{"formula": "Ti₅MgO₁₀", "sg": "P2₁/m", "xc": "r²SCAN", "compression modulus [GPa]": 185}